* IrSiSe (100) [#14], terminated by Se over Ir, from the bulk band edges: r²SCAN E_vac − E_VBM 5.57 eV
* stannite Cu2HgGeTe4 [I-42m]: r2SCAN+rVV10 calculated E_gap with SO coupling 0.00 eV
* ScMnRh2 [P4/mmm], (111) surface, ending in ScMnRh2 over ScMnRh2: r²SCAN local magnetic moment of the topmost Mn atoms 4.13 μ_B, local magnetic moment of the topmost Rh atoms 0.32 μ_B
* LuTiO3 perovskite (100), terminated by 2 O over Lu, from the bulk band edges: r2SCAN+U electron affinity χ 2.26 eV